formula  case  theory  remark  initial-state ΔBE(O 1s) vs. the O mean in the defect-free film [eV]  ΔEB(O 1s, initial state) with respect to the same site in the defect-free cell [eV]
amorphous form of InGaZnO4  O atom (bonded to 1 In, 2 Ga and 1 Zn; 3.95 Å from the defect) at interstitial H (charge -1; as a hydroxyl; nearest metals Ga at 2.6 Å, Zn at 2.6 Å, Zn at 2.8 Å, In at 2.9 Å and In at 3.1 Å)  DFT (r2SCAN)  not checked against measurements; a learned potential made the glass; metals trap two of the electrons, and in HSE06 such forms are almost never as stable as charge +1; without the cell's charged background, about 0.2 eV higher per unit of positive charge; with the core hole its sign may differ  0.07  -0.24